Computed values

formula & space group & system & theory & result \\
\hline
ScCu2Zn10 & P-1 & - & AM05 & DOS within ~0.4 eV of E$_F$ 0.348 states/eV per atom \\
MoZrS$_2$Te$_2$ & #8 & tantalum incorporated on the zirconium sublattice, 25% Ta substitution & BEEF-vdW & DOS within ~0.4 eV of E$_F$ 0.630 states/eV per atom \\
Ag$_3$BiSe$_4$ (silver bismuth selenide) & #12 & sulfur incorporated on the selenium sublattice (next to 4 Ag and 2 Bi), site fraction 1/16 & r2SCAN meta-GGA & DOS within ~0.4 eV of E$_F$ 0.397 states/eV per atom \\
Hf$_2$Ta$_3$Mo$_3$C$_8$ (hafnium tantalum molybdenum carbide) & #1 & - & r2SCAN meta-GGA & DOS within ~0.4 eV of E$_F$ 0.285 states/eV per atom \\
Sr$_2$Pd$_4$Zn$_5$ intermetallic & #69 & magnesium incorporated on the zinc sublattice (site 3 of 3), site fraction 1/15 & BEEF-vdW & DOS within ~0.4 eV of E$_F$ 0.363 states/eV per atom \\
La$_2$Pd$_3$TiGe$_4$ (lanthanum palladium titanium germanide) & #115 & - & MS1 & DOS within ~0.4 eV of E$_F$ 0.469 states/eV per atom \\
Sc$_2$TiRh$_5$B$_2$ (scandium titanium rhodium boride) & #127 & tantalum incorporated on the scandium sublattice, site fraction 1/8 & SOGGA & DOS within ~0.4 eV of E$_F$ 0.399 states/eV per atom \\
Ag$_5$Cu$_3$ intermetallic & #25 & manganese incorporated on the copper sublattice (site 2 of 2), site fraction 1/12 & DFT (PBEsol) & DOS within ~0.4 eV of E$_F$ 0.309 states/eV per atom; near-E$_F$ spin polarization -10.67 %; net spin magnetization integrated over the cell 3.869 μB; maximum site-projected spin moment 3.825 μB \\
Ba$_2$SrIn intermetallic & #123 & tin incorporated on the indium sublattice, 25% Sn substitution & HSE06 hybrid DFT & DOS within ~0.4 eV of E$_F$ 0.850 states/eV per atom \\
Pd$_2$LaSbP & #67 & copper incorporated on the palladium sublattice (5-fold site), site fraction 1/12 & DFT (PBEsol) & DOS within ~0.4 eV of E$_F$ 0.399 states/eV per atom \\
MgZr$_3$Ti$_2$ intermetallic & #123 & silver incorporated on the magnesium sublattice, site fraction 1/4 & r2SCAN meta-GGA & DOS within ~0.4 eV of E$_F$ 1.086 states/eV per atom \\
Ta$_2$NbW$_4$ intermetallic & #8 & - & HSE06 hybrid DFT & DOS within ~0.4 eV of E$_F$ 0.556 states/eV per atom \\
Sc$_2$Y$_2$Ge$_2$N & #139 & - & DFT (PBEsol) & DOS within ~0.4 eV of E$_F$ 0.617 states/eV per atom \\
layered perovskite Sr2RuO4 & I4/mmm & Cl substituting for O (next to 2 Ru), 25% Cl & OFR2 & DOS within ~0.4 eV of E$_F$ 0.535 states/eV per atom \\
Hf$_2$TiNi$_4$Si$_4$ (hafnium titanium nickel silicide) & #71 & neutral silicon-on-nickel antisite defect, 33-atom simulation cell & HSE12 & DOS within ~0.4 eV of E$_F$ 0.263 states/eV per atom \\
Sn$_7$HfB$_4$N$_4$ & #8 & - & r2SCAN meta-GGA & DOS within ~0.4 eV of E$_F$ 0.249 states/eV per atom \\